triclinic NaAlSi3O8 (space group P-1, No. 2), 300 K by r2SCAN → cubic forces at classical thermal displacements percent of harmonic 13, four phonon percent of heat carrying phonons scattering 21, tunnelling percent of conductivity 33
Hg2CdTeSe2 (space group Cmc21) by r2SCAN with spin–orbit coupling (remark: The undoped crystal's own electrons and holes change the coefficient by 10 μV/K or more up to 10¹⁹ per cm³ at 300 K, up to 10²⁰ at 600 K and up to 10²⁰ at 900 K, and the second set's often at heavier doping and lower temperature too. Those values, of which some even have their sign reversed, hang on the gap, and on giving electrons and holes the same relaxation time. r2SCAN usually makes a gap too narrow. HSE06 gives these bands a gap of 0.29 eV) → undoped carriers of each sign (300 K) 6.7e+17 per cm³, undoped carriers of each sign (600 K) 3e+18 per cm³, undoped carriers of each sign (900 K) 7.3e+18 per cm³
tetragonal AgCd2GaS4 (space group I-42m, No. 121) by r2SCAN with spin–orbit coupling → undoped Seebeck coefficient (a, 900 K) -649 μV/K, undoped Seebeck coefficient (c, 900 K) -689 μV/K
Sb2OSeS (space group C2/m), holes by HSE06 with spin–orbit coupling → highest power factor over relaxation time (300 K) 13 ×10¹⁰ W/(m K² s), highest power factor over relaxation time (600 K) 25 ×10¹⁰ W/(m K² s), highest power factor over relaxation time (900 K) 34 ×10¹⁰ W/(m K² s)
rhombohedral MnHfF6 (space group R-3, No. 148) by r2SCAN+U → vibrational free energy (50 K) 47 meV/atom, vibrational free energy (100 K) 43 meV/atom, vibrational free energy (200 K) 27 meV/atom, vibrational free energy (298 K) 2 meV/atom, vibrational free energy (600 K) -114 meV/atom, vibrational free energy (1000 K) -325 meV/atom
HgZn2Se3 (space group Cc) by r2SCAN → refractive indices for light polarised (at θ = 36° from z and φ = 180° from x) 2.772, refractive indices for light polarised (along b) 2.792, refractive indices for light polarised (at θ = 54° from z and φ = 0° from x) 2.815
Ba3AgBiO6 (space group R-3c), at 300 K by r2SCAN → median free path (heat carriers) 11 nm, median speed (heat carriers) 1.9 km/s, median lifetime (heat carriers) 5.4 ps
tetragonal Ba4Zr3TiO12 (space group P4/mmm, No. 123) by r2SCAN → mean electronic permittivity 4.80